First-principles data

compound; space group; case; theory; remark; result
Ti4Zn; I4/mmm; neutral Ti vacancy (next to 8 Ti and 4 Zn), 25-atom cell; DFT-PBEsol; -; DOS within ~0.4 eV of E_F 1.205 states/eV per atom
Ba2In2Bi2P; C2/m; -; BEEF-vdW; -; DOS within ~0.4 eV of E_F 0.321 states/eV per atom
CaLa2InO; #10; Pb_{In}, 1 in 6; DFT-HSE06; -; DOS within ~0.4 eV of E_F 0.457 states/eV per atom
Ta3VPd4; #107; -; DFT-r2SCAN; -; "DOS within ~0.4 eV of E_F 0.718 states/eV per atom; excess enthalpy over a mechanical mixture of P4/nmm TaPd and P4/nmm VPd 20.96 meV/atom"
Ti2CuAl3; #156; Pb_{Al} (site 2 of 3), 16.7% Pb; WC; -; DOS within ~0.4 eV of E_F 0.792 states/eV per atom
Y2TeS; #160; Se_{Te}, 1 in 13; DFT-r2SCAN; doubtful: the average over energy may be far from the value at the Fermi level itself, and can even change the other way; DOS within ~0.4 eV of E_F 0.289 states/eV per atom
Nb5WC3N3; #156; v_{N} (q = 0) (site 1 of 3), 48-atom cell; HSEsol; -; DOS within ~0.4 eV of E_F 0.279 states/eV per atom
Sr2MgCu3As4; #115; v_{Mg} (q = 0), 40-atom cell; DFT-HSE06; -; DOS within ~0.4 eV of E_F 0.229 states/eV per atom
FePdNi6; #187; v_{Ni} (q = 0) (site 2 of 2), 24-atom cell; BEEF-vdW; -; "DOS within ~0.4 eV of E_F 1.200 states/eV per atom; spin polarization ratio near the Fermi energy -65.31 %; total magnetization of the cell 19.97 μ_B; max. atomic spin moment m_s 2.921 μ_B"
Y4ZnGa3; Pmm2; neutral Ga vacancy (site 1 of 3), 32-atom cell; DFT-r2SCAN; -; DOS within ~0.4 eV of E_F 0.874 states/eV per atom
TiSi2; #153; -; rev-vdW-DF2; -; DOS within ~0.4 eV of E_F 0.424 states/eV per atom
Ag5CuAl4; Pm; Au substituting for Ag (site 4 of 5), 1 in 20; HSEsol; -; DOS within ~0.4 eV of E_F 0.227 states/eV per atom
In3GaP2Sb2; Pm; neutral In vacancy (site 1 of 3), 32-atom cell; DFT-HSE06; -; DOS within ~0.4 eV of E_F 0.139 states/eV per atom
NbMo2ReS8; #25; As_{S} (next to 1 Mo and 2 Re), 1 in 16; rev-vdW-DF2; -; DOS within ~0.4 eV of E_F 0.287 states/eV per atom
Hf3P; #82; Ti_{Hf} (14-fold site), 8.33% Ti; optB88-vdW; -; DOS within ~0.4 eV of E_F 0.748 states/eV per atom
Ba2Pd6SnP; #166; v_{Ba} (q = 0), 30-atom cell; r2SCAN+SOC; doubtful: the average over energy may be far from the value at the Fermi level itself, and can even change the other way; DOS within ~0.4 eV of E_F 0.360 states/eV per atom
U2RuC2; #139; B_{C}, 1 in 10; DFT-PBEsol; -; "DOS within ~0.4 eV of E_F 1.573 states/eV per atom; max. atomic spin moment m_s 0.000 μ_B"
MgCu2In; #194; Mg_{In} (q = 0), 32-atom cell; r2SCAN+SOC; -; DOS within ~0.4 eV of E_F 0.296 states/eV per atom
Zr10AlSn5; #5; middle pair; DFT-r2SCAN; -; "DOS within ~0.4 eV of E_F 0.567 states/eV per atom; energy of the pair relative to the two isolated defects 0.034 eV"
TiMo2RuN4; #164; S_{N} (next to 3 Mo and 3 Ru), 1 in 16; rev-vdW-DF2; -; DOS within ~0.4 eV of E_F 0.612 states/eV per atom
Y2Au3Al4Sn; #115; v_{Al} (q = 0) (site 1 of 3), 40-atom cell; DFT-r2SCAN; -; DOS within ~0.4 eV of E_F 0.353 states/eV per atom
Co2PtNi; #123; -; GAM; -; "DOS within ~0.4 eV of E_F 1.145 states/eV per atom; spin polarization ratio near the Fermi energy -75.17 %; max. atomic spin moment m_s 1.983 μ_B"
In4Sb3Se; #121; v_{Se} (q = 0), 32-atom cell; DFT-HSE06; -; DOS within ~0.4 eV of E_F 0.142 states/eV per atom
Hf2GeSb; #194; Ge_{Hf} (q = 0), 32-atom cell; HISS; -; DOS within ~0.4 eV of E_F 0.339 states/eV per atom